First-principles data

An In atom (neighbours O at 2.11, 2.12, 2.14, 2.19, 2.24 and 2.36 Å; nearest metal Ga at 3.00 Å; 5.23 Å from the defect) at an O vacancy (charge +1; the missing O was bonded to 1 In and 2 Zn; nearest metals Zn at 1.7 Å, In at 2.2 Å, Zn at 2.3 Å, Zn at 3.7 Å and In at 4.0 Å) in low-density a-InGaZnO<sub>4</sub> (ρ = 5.24 g/cm³) was studied in r2SCAN meta-GGA (remark: a learned potential made the glass; this form is never the stable one in HSE06), where its net s spin on the atom (in its PAW sphere) equals 0.004 electrons, its net p spin on the atom (in its PAW sphere) equals 0.003 electrons and its net d spin on the atom (in its PAW sphere) equals 0.002 electrons.